According to MACE-MPA-0 (machine-learned potential), Nb4Co3Ni3Al2 in Pm has a compression modulus of 188 GPa.
According to hybrid DFT (HSE06), S substituting for O (6-fold site) in K3NO3 in I4cm (1 in 12) has a calculated energy gap between occupied and unoccupied states of 1.644 eV.
At the hybrid DFT (HSE06) level, cubic perovskite O3SiSr shows a unit-cell parameter a of 3.649 Å.
At the rev-vdW-DF2 level, a sheet of In6TeS3Se2 in Cm (2 layers) shows an average electron effective mass of 0.17 mₑ.
At the DFT (PBEsol) level, Al substituting for Sn (next to 6 Nb and 6 Sn) in Nb3TiC2Sn2 in P3m1 (1 in 8) shows an energy of substitution of -0.24 eV.
At the hybrid DFT (HSE06) level, Ge substituting for As (next to 2 Al and 2 In) in In2AlAs3 in C2221 (1 in 12) shows a calculated maximum bandgap in the neighbourhood of the Fermi energy of 0.860 eV and a calculated energy gap between occupied and unoccupied states of 0.000 eV.
At the HSEsol level, a Pd-for-Rh substitution (site 2 of 4) in intermetallic Ca3Rh8In in R3m, No. 160 (1 out of 32) shows a density of states N(E) averaged over approximately EF ± 0.4 eV of 0.571 states/eV per atom.
At the HISS level, TaW4Si10 (tantalum tungsten silicide) in I4/mmm, No. 139 shows a density of states N(E) averaged over approximately EF ± 0.4 eV of 0.122 states/eV per atom.
At the HSEsol level, a two-dimensional (2D) nanosheet of In8S3Se3Te2 shows a calculated maximum bandgap in the neighbourhood of the Fermi energy of 1.891 eV and a calculated energy gap between occupied and unoccupied states of 1.891 eV.
According to DFT (LDA), an Ir-for-Ge substitution in trigonal GeSb4Te7 (1 out of 4) (remark: doubtful: it includes the strain energy of another functional's geometry) has an energy of substitution of 0.90 eV.
According to HSE12, InAlN2 (indium aluminum nitride) in Cm, No. 8 has a calculated maximum bandgap in the neighbourhood of the Fermi energy of 2.866 eV and a calculated energy gap between occupied and unoccupied states of 2.866 eV. Experimentally, Al0.5In0.5N (alloy, wurtzite, P63mc) has an optical gap of 2.56 eV (film, sputtered on sapphire, degenerate n-type 10^20-10^21 cm-3, Burstein-Moss shifted).
According to DFT (r2SCAN), a neutral Si-on-Au antisite in YAuSi in P-6m2 (36-atom cell) has a density of states N(E) averaged over approximately EF ± 0.4 eV of 0.461 states/eV per atom.